tetragonal BMo2 by r²SCAN -> calculated density 9.24 g/cc, energy above the convex hull of competing phases 24 meV atom⁻¹, cohesion energy 6.14 eV atom⁻¹, N(E_F) 0.66 per eV per atom; vs experimental value: density 9.31 g/cm³ (CuAl2 type, X-ray density)
orthorhombic lead vanadium oxide PbVO3 (Pnma) by r2SCAN+U -> calculated density 6.30 g/cc, energy above the convex hull of competing phases 23 meV atom⁻¹
monoclinic nickel chromium oxide NiCrO2 (C2/m) by r²SCAN -> calculated density 5.52 g/cc, energy above the convex hull of competing phases 107 meV atom⁻¹, cohesion energy 5.16 eV atom⁻¹
monoclinic copper cobalt oxide CuCo3O6 (C2/m) by r²SCAN -> calculated density 5.60 g/cc, energy above the convex hull of competing phases 94 meV atom⁻¹, cohesion energy 4.59 eV atom⁻¹, N(E_F) 0.22 per eV per atom
K2In2BiAs (P4mm) by r2SCAN+rVV10 -> calculated density 4.81 g/cc, energy above the convex hull of competing phases 121 meV atom⁻¹, cohesion energy 2.50 eV atom⁻¹, N(E_F) 0.29 per eV per atom
hexagonal aluminum selenide AlSe (P6_3/mmc) by r2SCAN+rVV10 -> calculated density 3.51 g/cc, cohesion energy 4.04 eV atom⁻¹
monoclinic copper titanium tantalum oxide Cu3TiTa3O11 (Cc) by r2SCAN+U -> calculated density 7.67 g/cc, energy above the convex hull of competing phases 41 meV atom⁻¹
trigonal gold chromium oxide Au3Cr7O12 (P-31m) by r2SCAN+U -> calculated density 7.72 g/cc, energy above the convex hull of competing phases 55 meV atom⁻¹